First-principles data

- Ta2AlC [P63/mmc], Pt on C's site: optB86b-vdW on r2SCAN geometries (remark: not checked against measurements) defect formation energy of dissolved Pt, carbon chemical potential from diamond, Pt from its bulk 6.72 eV
- interstitial Co in amorphous SrTiO3, charge q = +3, EF − E_VBM = Eg/2, mean of the per-cell minimum-energy sites: DD-PBE0 on r2SCAN geometries (remark: not checked against measurements; a learned potential made the glass) solution energy relative to a free cobalt atom -3.23 eV